DFT results

Compound; Symmetry; Case; Method; Remark; Result
O vacancy with added Cl near the interface of nitrided SiO2 on the polar faces of 4H-SiC; -; 0.9 Å inside the nitrided a-SiO2 layer from interface 1, the (0001) Si face of 4H-SiC; TASK; "one site in one model; the same calculation in HSE06 missed its lab check"; ε(+1/0) − E_VBM, 4H-SiC 2.33 eV
amorphous InGaZnO4 with 6.9 OH/nm²; -; gain peak (mostly the O-H stretch of weakly hydrogen-bonded OH bonded to Ga and In) in the infrared difference spectrum (after less before, reacting groups only, field normal to the surface, 20 cm-1 line width) of the step O-SiH2(NEt2)* + H2O → O-SiH2(OH)* + HNEt2 (earlier: SiH2(NEt2)2 binds at O-H and loses NEt2 as HNEt2), cell area 1.2 nm²; r2SCAN+rVV10; "such values missed their lab check in r2SCAN+rVV10; one small patch, and a learned potential made the glass; the product may have lower forms"; harmonic wavenumber 3697 1/cm
the reaction NiCp(NO)* → Ni(NO)* + (Cp)* on Ni-terminated δ-Ni2Si(100) (axes b < a < c) precovered with 13.4 Si per nm²; -; 1.05 nm² cell; optB88-vdW//rev-vdW-DF2; "the same calculation in rev-vdW-DF2 missed its lab check on clean surfaces' barriers; the barrier may be too high, as the path starts above the reactants' lowest state; the surface itself rearranges; the clean surface was searched harder than the layer; DFT didn't follow the whole path; it binds differently on the clean surface"; transition-state energy relative to that on the clean surface, both referenced to the gas phase 0.47 eV
reaction Ru(Me-amd)(CO)* → Ru(Me-amd)* + CO* on Al/Ru-terminated RuAl(110); -; Me-amd: N,N'-dimethylacetamidinate; harmonic transition-state theory on RPBE//rev-vdW-DF2; -; "log10 of the forward rate constant in s⁻¹ at 200 °C 7.9; log10 of the forward rate constant in s⁻¹ at 300 °C 8.9; log10 of the forward rate constant in s⁻¹ at 400 °C 9.6; log10 of the site-normalized backward rate constant in s⁻¹ at unit coverages, 300 °C -1.8"
decomposition of Si3H8* into SiH3SiHSiH3* and H* over Si-terminated C54 TiSi2(111) with CH3CH(CH3)O preadsorbed at 4.4 × 10¹⁴ cm⁻²; -; surface cell area 1.36 nm²; optB88-vdW//rev-vdW-DF2; "the same calculation in rev-vdW-DF2 missed its lab check on clean surfaces' barriers; the layer has a lower arrangement that the search missed; the surface itself rearranges; counts from the reactant's rearranged layer; the top may be too high, as its layer is in a higher form than the reactant's; the search may have missed a lower arrangement of the layer"; Ea,app (from the gas-phase reactant) 1.72 eV
aqueous cleavage of the Si-O bond of Si((CH2)3NH2)(OH)2-OSiH3 (a cluster model of a low-k film or a silane's monolayer) by acid hydrolysis with H3O⁺; -; 3 added explicit waters, c(etchant) = 1 mol/L, along the associative path; LC-ωPBE-D3(BJ)/SMD//B3LYP-D4; this method missed its lab check; "Gibbs free energy of activation ΔG‡ at 25 °C for the greatest climb from the reactants or any previously reached minimum 89.7 kJ mol⁻¹; common logarithm of the transition-state theory (TST) rate per bond per second in 1 molar etchant at 25 °C -2.9"
bare NiSi(010), in the setting Pnma, whose b is the shortest axis; -; Zr atom (bonded to 3 N and 5 C, and to Si and Ni of the surface) of intact adsorbed ZrCp(NMe2)3, coverage 0.44 per nm²; PBEsol ΔSCF on r2SCAN+rVV10 geometries; "its lab check passed, but had no case like this; the thin slab distorts; the surface is metastable, as it has a lower form; partly dissociated, with a bond stretched by over 18%; its calibration, in a metal, may not carry over; less sure for a transition metal in a compound"; binding energy of the Zr 3d5/2 photoemission line (zero at the Fermi level, calibrated using one measured line) 180.64 eV
gallium zinc oxide (amorphous, 1 Ga per 1 Zn); -; "O atom (neighbours Ga at 1.89 Å (which has 5 O), Ga at 1.91 Å (5 O), Zn at 2.09 Å (4 O), Zn at 2.32 Å (5 O); 3.71 Å from the defect) at an O vacancy (charge +2; the missing O was bonded to 1 Ga and 3 Zn; nearest metals Ga at 2.1 Å, Zn at 2.7 Å, Zn at 2.8 Å, Zn at 2.9 Å and Ga at 3.2 Å), convolved with a 1 eV broadening function, energies calibrated on the observed peak of ZnO"; LAK with a full core hole on r2SCAN geometries; "such values missed their lab check; a learned potential made the glass; includes a lasting rearrangement of the glass"; "E_onset (O K-edge, σ = 0.25 Mb) 532.33 eV; spectral centroid Ec of the oxygen K-edge absorption in the range 528 to 548 eV 538.44 eV; energy of the 1st of 2 peaks in the oxygen K-edge X-ray absorption spectrum 534.6 eV; absorption peak position E_peak at the O K edge (peak 2 of 2) 539.9 eV"
amorphous phase of In-Ga-Zn-O with 10:1:1 cation stoichiometry; -; O atom (bonded to 3 In at 2.08 to 2.10 Å), no defects, quench #7; HSE06 on r2SCAN geometries; "such values missed their lab check; a learned potential made the glass"; ¹⁷O C_Q 4.71 MHz
α-Al2O3(0001) hydroxylated to 15.3 bridging OH/nm²; -; reaction O-H* + Al2Cl6 → O-Al2Cl5* + HCl (first ligand exchange), 1.37 nm² supercell; rev-vdW-DF2//r2SCAN+rVV10; "not checked against measurements; other bonds change too"; "energy of reaction ΔEr (reactants and products both separated) -1.94 eV; reaction energy from isolated reactants to adsorbed products (before desorption) -2.60 eV; energy cost of releasing the product molecule from the surface into the gas phase 0.66 eV"
beta-gallia; C2/m, no. 12; sulfur–sulfur defect pair (S_O–S_O), charge +1, spin 1/2, on the O site with 3 Ga at a mean 1.91 Å and the O site with 3 Ga at a mean 1.91 Å, about Ci symmetry, nucleus: O with 4 Ga at 1.87 to 2.12 Å, 2.88 Å from the atom with the most spin, mean of 2 alike; DD-PBE0 on HSE06 geometries; this charge is never the stable one; "¹⁷O Fermi contact term -10.2 MHz; A_dip(¹⁷O) (A∥ = A_iso + 2A_dip) -2.58 MHz; ¹⁷O quadrupolar coupling constant CQ -1.89 MHz; N↑ − N↓ in the atom's Voronoi cell 0.015 electrons"
4H-carborundum; -; substitutional cadmium impurity at the silicon site, 4H polytype, charge +1, spin 3/2, on the hexagonal site of Si, about C3v symmetry, nucleus: Si with 4 C at 1.86 to 1.89 Å, 1.86 Å from the atom with the most spin, mean of 6 alike; hybrid DFT (HSE06); the isotropic part lacks core polarization; "smallest-magnitude principal value of the ²⁹Si hyperfine tensor 7.64 MHz; intermediate-magnitude principal value of the ²⁹Si hyperfine tensor 8.65 MHz; ²⁹Si principal hyperfine coupling constant of largest magnitude 8.89 MHz"
wurtzite aluminium nitride; -; nitrogen–boron defect pair (N_i–B_Al), charge +1, Cs symmetry, local vibrational mode: the highest of 2, mainly a stretch of N-N; DFT (r2SCAN); the ground state's spin is unsure; "mode kinetic energy fraction on the defect N 0.51; modal KE fraction (N neighbor, 1.28 Å from defect N) 0.49; vibration angle of the defect's N atom with respect to the c-axis 64 deg"
first transition state in the aqueous oxidation of the Si-H bond of Si-H at a corner of a ten-atom cage cut from silicon and capped with H, as on a (111) face (a cluster model of silicon) by H2O2 with NH3; -; "3 further explicit waters, etchant at 1 mol/L, its parts already together, multistep oxidation; at this point: Si-O forms"; B3LYP-D4/C-PCM; -; "internuclear distance of the scissile Si–H bond to the leaving group 1.490 Å; magnitude of the imaginary vibrational frequency 83 1/cm; Si···O distance for the bond being formed 2.352 Å; ∠(incoming group···central atom–leaving group) 78 deg"
gallium zinc oxide (amorphous, 5 Ga per 1 Zn); -; "O atom (bonded to 3 Ga; 3.90 Å from the defect) at an O vacancy (charge 0; the missing O was bonded to 3 Ga; nearest metals Ga at 1.6 Å, Ga at 1.7 Å, Ga at 2.3 Å, Ga at 3.2 Å and Ga at 3.3 Å)"; HSE06 on r2SCAN geometries; "such values missed their lab check; a learned potential made the glass; includes a lasting rearrangement of the glass"; ¹⁷O C_Q 6.03 MHz
holmium-doped HfO2 in the polar Pca2_1 phase, Ho on 18.8% of cation sites with compensating V_O on 4.69% of O sites; -; zero stress, one Hf26Ho6O61 special quasirandom structure (SQS); DFT (PBEsol); "not checked against measurements; the polar phase is strongly distorted"; "Hill average of the bulk modulus, KH 203 GPa; arithmetic mean of the Voigt and Reuss shear moduli 86 GPa"